Simulation summary

crystal & symmetry & theory & remark & result \\
\hline
cubic YZnF$_{6}$ & Fm$\bar{3}$m & r2SCAN & - & net magnetic moment μ 0.1 μB per atom \\
rhombohedral BaSrPtZn & R3m & r2SCAN+rVV10 & - & bulk elastic modulus 25 GPa \\
tetragonal Sc$_{2}$Co$_{5}$AlB$_{2}$ & P4/mbm & r2SCAN & - & Co–B nearest-neighbor distance 2.04 angstrom; Co–Al nearest-neighbor distance 2.50 angstrom; Sc–B nearest-neighbor distance 2.50 angstrom \\
Cr3S4-type Co$_{3}$Se$_{4}$ & - & r2SCAN & - & bulk elastic modulus 84 GPa \\
rhombohedral Ba$_{2}$Cu$_{2}$PtO$_{6}$ & R$\bar{3}$m & r2SCAN & - & E$_{form}$ -1.5 eV per atom \\
ErNi10Si2 & P4/nmm & r2SCAN & - & small-sphere absorption in water over the 400–700 nm range 15 μm²/μm³; small-sphere absorption in water over the 700–1350 nm range 4.5 μm²/μm³ \\
rhombohedral Cu$_{3}$NbSeS$_{3}$ & R3m & r2SCAN & - & conduction-band effective mass 1.20 m_e \\
Ca2ZnSn & P21/m & r2SCAN & - & average net Bader charge per Ca atom 1.35 e; average net Bader charge per Zn atom -0.93 e; average net Bader charge per Sn atom -1.78 e \\
tetragonal Ni$_{3}$RuAl$_{4}$ & P4/mmm & r2SCAN & metallic, and in good metals electrons carry most of the heat & bulk/shear modulus ratio 1.92; longitudinal wave speed c$_{L}$ 6.91 km/s; S-wave velocity V$_{S}$ 3.83 km/s; Debye velocity 4.27 km/s; θ$_{Debye}$ 552 K; minimum lattice thermal conductivity 1.5 W m⁻¹ K⁻¹ \\
tetragonal ScZr$_{2}$Al & I4/mmm & r2SCAN & - & ε″ (interband, 3 eV) 14; ε″ (interband, 5 eV) 6.4 \\
hexagonal Zr$_{6}$FePd$_{2}$ & P$\bar{6}$2m & r2SCAN & - & Zr–Fe nearest-neighbor distance 2.52 angstrom; Zr–Pd nearest-neighbor distance 2.90 angstrom \\
monoclinic Fe$_{7}$Si$_{4}$O$_{16}$ & P2$_{1}$/c & r2SCAN+U & - & average net Bader charge per Fe atom 1.64 e; average net Bader charge per Si atom 3.30 e; average net Bader charge per O atom -1.54 e \\